Compound  Space group  System  Functional  Remark  Result
Rh2BiO6  Pnnm  -  DFT-r2SCAN  -  maximum atomic magnetic moment μ_max 0.27 Bohr magnetons; μ_0M_s 0.11 T; magnitude of the spin polarization at the Fermi level 97 %; lowest energy among non-FM spin configurations, referenced to FM 9 meV per magnetic atom
HfFeTe2  P3m1  -  DFT-r2SCAN  the magnetic order is undecided  maximum atomic magnetic moment μ_max 2.44 Bohr magnetons; μ_0M_s 0.00 T; magnitude of the spin polarization at the Fermi level 0.00 %; lowest energy among non-FM spin configurations, referenced to FM -1 meV per magnetic atom
AlCoB  Pnma  -  PET-MAD, harmonic, on a structure that the potential relaxed and DFT didn't  -  minimum optical mode frequency at Γ from a machine-learning force field (MLFF, imaginary modes negative) 196 cm-1; highest Γ-point phonon frequency without LO-TO splitting (machine-learning potential) 601 cm-1; phonon ω_min over cell-doubling q (ML potential, < 0 if imaginary) 119 cm-1; imaginary soft-mode frequency from an ML potential (most negative value, 0 if none) 0 cm-1; MLIP maximum phonon frequency 640 cm-1; MLIP-predicted mean phonon wavenumber 359 cm-1
Sn3InLiRb4  Cc  -  DFT-r2SCAN  -  enthalpy of formation -0.35 eV atom⁻¹
AlInBaSi  Pmc2_1  -  DFT-r2SCAN  -  magnetization M 0.00 μ_B/atom
GeW2S6  P-1  -  r2SCAN+rVV10  -  calculated E_gap 1.45 eV
CrMgCuTe3  P-31m  -  r2SCAN+rVV10  -  calculated density 5.88 g/cc; decomposition energy (negative if stable) 101 meV/atom; cohesive energy per atom 3.34 eV atom⁻¹
Mo4B  P4_2/mnm  -  DFT-r2SCAN  -  magnetization M 0.00 μ_B/atom
Mn4MgLi3SiAs3  P4mm  -  DFT-r2SCAN  -  calculated density 4.16 g/cc; cohesive energy per atom 3.28 eV atom⁻¹; DOS at the Fermi level 0.065 per eV per atom
NbYSrBaO6  F-43m  -  DFT-r2SCAN  -  volume 14.8 Å^3/atom
BaCoO3  Pm-3m  (111) surface  DFT-r2SCAN  perhaps lowered by a distortion  γ_surf 0.61 J/m^2
VNbO5  Cm  -  DFT-r2SCAN  -  volume 12.2 Å^3/atom